LAK predicts that Zr5Ni4Al (P4/m) (r2SCAN structure) has a ballistic conductance per area (across the (001) plane) of 0.460 ×10¹⁵ S/m², a ballistic conductance per area (across the (100) plane) of 0.290 ×10¹⁵ S/m², a ballistic conductance per area (across the (110) plane) of 0.295 ×10¹⁵ S/m², a ballistic conductance per area (across the (101) plane) of 0.440 ×10¹⁵ S/m² and a ballistic conductance per area (across the (111) plane) of 0.424 ×10¹⁵ S/m².

LAK on r2SCAN geometries predicts that an In atom (neighbours O at 2.10, 2.11, 2.19, 2.26, 2.32 and 2.51 Å; nearest metal Ga at 3.22 Å; 4.41 Å from the defect) at interstitial H (charge 0; as H on metal; nearest metals Zn at 1.7 Å, Zn at 1.8 Å, Ga at 2.9 Å, Zn at 3.4 Å and Zn at 3.5 Å) in amorphous phase of InGaZnO₄ (3 K/ps quench) (remark: a learned potential made the glass; the isotropic part lacks core polarization; this form is never the stable one in HSE06) has an isotropic ¹¹⁵In hyperfine coupling of -71.3 MHz, a principal ¹¹⁵In hyperfine value (smallest in size) of -67.0 MHz, a principal ¹¹⁵In hyperfine value (middle in size) of -72.8 MHz and a principal ¹¹⁵In hyperfine value (largest in size) of -74.1 MHz.

r2SCAN+rVV10 predicts that a Mo atom (in a molecule with no bond to the surface; bonded to 6 C) of intact adsorbed Mo(CO)6 on amorphous SiO₂ surface at a coverage of 4.1 OH per nm² (areal coverage of 0.69 per square nanometer) (remark: one small patch, and a learned potential made the glass; the surface is metastable, as it has a lower form) has a shortest bond length Mo-C of 2.00 Å, a longest bond length Mo-C of 2.09 Å and a height above the adsorbate-free surface's top heavy atom of 0.7 Å.

r2SCAN+rVV10//rev-vdW-DF2 gives the decomposition of Mo(OH)Cl₄* to MoCl₄* + OH* on the Si-terminated (101̄1) facet of hexagonal-phase MoSi₂ (remark: this method puts whole depositions too far uphill; the surface itself rearranges) a reaction energy (each species adsorbed separately) of 0.02 eV.

r2SCAN-D4//ωB97X-D3(BJ) predicts that the gas-phase dissociative ionization e⁻ + Zn(SMe) → Zn + SMe⁺ + 2 e⁻ (remark: not checked against measurements) has a thermochemical threshold energy at 0 K of 10.19 eV.

transition-state theory on HSE06-D3(BJ)//r2SCAN+rVV10 with a ωB97M-V cluster correction predicts that the reaction Cl* + H* → HCl(g) (recombinative desorption) at neighbouring atoms of two dimers in one row (Si-Cl and Si-H) on otherwise H-covered Si(001)-2×1, calculated in a cell of four dimers (1.18 nm² surface cell) (remark: r2SCAN+rVV10 missed its lab check on barriers; a lower path may exist; the saddle may be that of another motion) has a log10 of the rate constant of crossing the barrier in s⁻¹ (400 °C) of -9.2, a log10 of the rate constant of crossing the barrier in s⁻¹ (600 °C) of -3.7, a log10 of the rate constant of crossing the barrier in s⁻¹ (800 °C) of -0.3 and a log10 of the rate constant of crossing the barrier in s⁻¹ (1000 °C) of 2.1.

optB88-vdW//rev-vdW-DF2 gives Ru(CO)₂(ads) on N-precovered Ru(0001) with an N areal density of 3.9 × 10^14 cm⁻² (surface cell area 1.02 nm²) (remark: the same calculation in rev-vdW-DF2 missed its lab check on clean surfaces; the search may have missed a lower arrangement of the layer) a formation energy (against Ru(s), CH4(g), H2O(g) and H2(g)) of 3.04 eV and a change in adsorption energy from the clean surface (positive if weaker) of 0.34 eV.

HSE predicts that a complex of a H interstitial defect and substitutional C on the Al site in α-Al₂O₃ (R3̄c) (charge -1, spin 1/2, about C1 symmetry, nucleus: Al with 6 O at 1.77 to 2.04 Å, 2.79 Å from the atom with the most spin) (remark: this charge is never the stable one; the isotropic part lacks core polarization) has a principal ²⁷Al hyperfine value (smallest in size) of 24.6 MHz, a principal ²⁷Al hyperfine value (middle in size) of 25.1 MHz and a principal ²⁷Al hyperfine value (largest in size) of 31.1 MHz.